Calculated properties

According to LDA, NaYAsBr (R3m) has a static permittivity of 14.3.
According to LDA, trigonal AgCl₆CrCs₂ (P3̄m1, #164) (-1% axial strain in the [112̄0] direction) has a largest spin moment on one atom of 3.052 μB, an energy relative to the unstrained cell of 0.300 meV/atom and a uniaxial stress, positive in tension of -0.383 GPa.